DFT results

Task: estimate the GFN1-xTB (tight binding) result for an As atom occupying a Ge lattice site (site 9 of 11) in tin germanide (SnGe11) (P1, triclinic) (1 in 33).
Answer: density of states within about 0.4 eV of the Fermi level 0.179 states/eV per atom

Task: estimate the HSE06 hybrid DFT result for a Sb atom occupying a Sn lattice site in SnGeSe3 (P-31m, trigonal) (1 in 6) (remark: doubtful: the cells may differ in a second way, such as a distortion that only some of them made, so their differences needn't come from the stated change).
Answer: density of states within about 0.4 eV of the Fermi level 0.221 states/eV per atom

Task: estimate the r2SCAN meta-GGA result for a Sn atom occupying a Ti lattice site (site 1 of 4) in Ti4V3C3N4 (R3m, rhombohedral) (8.33% Sn) (remark: doubtful: the cells may differ in a second way, such as a distortion that only some of them made, so their differences needn't come from the stated change).
Answer: density of states within about 0.4 eV of the Fermi level 0.440 states/eV per atom

Task: estimate the r2SCAN meta-GGA result for a neutral N vacancy in TaNbCN (P63mc) (32-atom cell).
Answer: density of states within about 0.4 eV of the Fermi level 0.300 states/eV per atom

Task: estimate the r2SCAN meta-GGA result for the neutral As self-interstitial in scandium titanium arsenide (Sc5TiAs6) (C2/m, monoclinic) (36-atom cell).
Answer: density of states within about 0.4 eV of the Fermi level 0.343 states/eV per atom

Task: estimate the GGA-PBEsol result for Sr2MgAg4Ga3 (P-4m2).
Answer: density of states within about 0.4 eV of the Fermi level 0.506 states/eV per atom

Q: What does OFR2 give for a neutral Sc vacancy in Sc2Ag3 (I4/mmm) (25-atom cell)?
A: The density of states within about 0.4 eV of the Fermi level is 0.661 states/eV per atom.

Task: estimate the GGA-PBEsol result for Hf substituting for V (next to 2 Ti, 3 V and 9 W) in Ti2V5W5 (P3m1) (1 in 15).
Answer: density of states within about 0.4 eV of the Fermi level 1.185 states/eV per atom